{"compound": "clean (0001) surface of ruthenium", "system": "reaction Mo(MeCp)(CO)2(NO) → Mo(MeCp)(CO)(NO)* + CO* (Mo(MeCp)(CO)2(NO) = dicarbonyl(methylcyclopentadienyl)(nitrosyl)molybdenum), 1.01 nm² cell, gas at 10 Pa", "method": "transition-state theory on rev-vdW-DF2//r2SCAN+rVV10", "remark": "this method missed its lab check on sticking probabilities; a structure isn't fully relaxed", "log10 of the net turnover frequency in s⁻¹ at 150 °C, neglecting competing reactions": 4.2, "log10 of the net turnover frequency in s⁻¹ at 250 °C, neglecting competing reactions": 4.1, "log10 of the net turnover frequency in s⁻¹ at 350 °C, neglecting competing reactions": 4.0, "log10 of the net turnover frequency in s⁻¹ at 450 °C, neglecting competing reactions": 3.9}
{"compound": "methylated a-SiO₂ (SiOCH model) with 2.8 Si-CH₃ and 1.4 OH per nm²", "system": "reaction O-H* + SiMe2(NMe2)2 → O-SiMe2(NMe2)* + HNMe2 (SiMe2(NMe2)2 = bis(dimethylamino)dimethylsilane), 1.45 nm² cell, gas at 10 Pa", "method": "transition-state theory on ωB97M-V//r2SCAN+rVV10", "remark": "r2SCAN+rVV10 missed its lab check on sticking probabilities; one patch of a glass that a learned potential made; the slab may have a lower form", "log10 of the net turnover frequency in s⁻¹ at 150 °C, neglecting competing reactions": 0.1, "log10 of the net turnover frequency in s⁻¹ at 250 °C, neglecting competing reactions": -0.5, "log10 of the net turnover frequency in s⁻¹ at 350 °C, neglecting competing reactions": -0.9, "log10 of the net turnover frequency in s⁻¹ at 450 °C, neglecting competing reactions": -1.2}